Calculated properties

r2SCAN on r2SCAN+rVV10 geometries run on substrate-free TiO2 film (tetragonal rutile, P42/mnm) with (100) orientation and 6 layers of cations, relaxed in-plane lattice parameters, as-cut surface areas, clean surfaces (remark: not checked against measurements; these methods wrongly put other TiO2 phases below rutile) finished: E − E_bulk(rutile, P42/mnm) = 249.9 meV per cation